Q: What does LDA give for tetragonal Pt4SSe3 [#121] (remark: doubtful: the cell and its end members may not have kept one structure)?
A: The ΔE_mix vs. P42/mmc PtS and P42/mmc PtSe is 14.60 meV atom⁻¹.

Q: What does PBEsol give for trigonal O6PbRuTe [#149] (under 2.5 GPa)?
A: The maximum atom-resolved spin moment is 1.167 μ_B.